When a neutral vacancy on the vanadium sublattice (site 2 of 2) in tetragonal Ta3NbV2C6 (P4mm, #99) (48-atom cell) is calculated with DFT-PBEsol, the density of states within about 0.4 eV of the Fermi level is 0.375 states/eV per atom.

When aluminum replacing silicon (7-fold site) in rhombohedral Pd2AuSi4 (R-3m, #166) (1 in 28) is calculated with DFT (r2SCAN), the density of states within about 0.4 eV of the Fermi level is 0.299 states/eV per atom.

We ran DFT-PBEsol on copper replacing rhodium in cubic HfRhNi4 (F-43m, #216) (1 in 4) and found that its density of states within about 0.4 eV of the Fermi level is 1.182 states/eV per atom.

When monoclinic Mo4Pd5Pt3 (C2, #5) is calculated with vdW-DF-C09, the density of states within about 0.4 eV of the Fermi level is 0.654 states/eV per atom.

When germanium replacing boron (site 2 of 2) in β-FeB4O7 (1 in 16) is calculated with DFT-PBEsol (remark: doubtful: the cell isn't fully relaxed), the density of states within about 0.4 eV of the Fermi level is 0.245 states/eV per atom, the spin polarisation near the Fermi level is -100 %, the net spin moment of the cell is 15 μB and the largest spin moment on one atom is 3.297 μB.

When Pt2GaSi (P21/m) is calculated with hybrid DFT (HSE06), the density of states within about 0.4 eV of the Fermi level is 0.177 states/eV per atom.

We ran hybrid DFT (HSE06) on neutral antisite tin on the iridium sublattice in tetragonal Sr3Ir4Sn4 (I-42m, #121) (33-atom cell) and found that its density of states within about 0.4 eV of the Fermi level is 0.249 states/eV per atom.

We ran SG4 on antimony replacing silicon (site 3 of 5) in monoclinic Sn6GeSi5 (Pm, #6) (1 in 10) and found that its density of states within about 0.4 eV of the Fermi level is 0.175 states/eV per atom.